Calculated properties

- germanium-I, O–N defect pair (O<sub>i</sub>–N<sub>Ge</sub>), experimental lattice parameters, charge state +1, Cs symmetry: RPBE mean distance from O to 2 Ge neighbours (for the defect's O, 64-site cell, one k-point) 1.796 Å, mean distance from N to 2 Ge neighbours (for the defect's N, 64-site cell, one k-point) 2.055 Å